Computed values

With r2SCAN+U+rVV10, we obtain for triclinic TlPbTiBr6 (P1) a formation energy of -1.19 eV/atom.